First-principles data

Task: estimate the vdW-DF3-opt2 result for the (100) surface of LaRh2P2 (space group P4/nmm) (6.2 Å film).
Answer: N(E) within ~0.2 eV of E_F 0.547 states/eV per atom

Task: estimate the HSE result for HfRhNiSn (space group F-43m, #216).
Answer: N(E) within ~0.2 eV of E_F 0.477 states/eV per atom and average electron speed at the Fermi level 4.698 10⁵ m/s

Q: What does r2SCAN+D3(BJ)+SOC give for Ta(0001) (space group P63/mmc, #194) (9.3 Å film)?
A: The N(E) within ~0.2 eV of E_F is 1.181 states/eV per atom.

Q: What does r2SCAN+D3(BJ) give for a two-dimensional structure of NbS2 (space group P-6m2, #187) (3 layers)?
A: The N(E) within ~0.2 eV of E_F is 0.898 states/eV per atom.

Task: estimate the MS-PBEl result for the (100) surface of marcasite-type NiSe2 (space group Pnnm) (9.7 Å film).
Answer: N(E) within ~0.2 eV of E_F 0.739 states/eV per atom

Q: What does r2SCAN+SOC give for Mg5HfAg4(110) (space group P4/mmm, #123) (8.9 Å film)?
A: The N(E) within ~0.2 eV of E_F is 0.518 states/eV per atom.

Q: What does vdW-DF3-opt2 give for LaIrAl2(11-20) (space group R3m, #160) (4.4 Å film)?
A: The N(E) within ~0.2 eV of E_F is 0.800 states/eV per atom.

Q: What does SG4 give for AuGa(110) (space group Pnma, #62) (9.3 Å film) (remark: doubtful)?
A: The N(E) within ~0.2 eV of E_F is 0.289 states/eV per atom.

Task: estimate the LDA (VWN) result for the (001) surface of Ga2Al (space group P4/mmm) (6.1 Å film).
Answer: N(E) within ~0.2 eV of E_F 0.456 states/eV per atom

Q: What does BEEF-vdW give for TiTaMn (space group I4mm, #107)?
A: The N(E) within ~0.2 eV of E_F is 0.954 states/eV per atom and the average electron speed at the Fermi level is 3.181 10⁵ m/s.

Q: What does HSE give for Ta2VRu5(100) (space group Pbam, #55) (8.0 Å film)?
A: The N(E) within ~0.2 eV of E_F is 0.473 states/eV per atom.

Task: estimate the HSE result for Ca3Mg3In2Ga(10-10) (space group P-62m, #189) (6.9 Å film) (remark: doubtful).
Answer: N(E) within ~0.2 eV of E_F 0.659 states/eV per atom